Computed values

ordered In0.5Al0.5Ag3 (P4/mmm) | GGA-PBEsol | bulk modulus: 112 GPa
Ge2 Mo1 Ti3 (P4/mmm) | BLYP+SOC | density of states within about 0.2 eV of the Fermi level: 0.805 states/eV per atom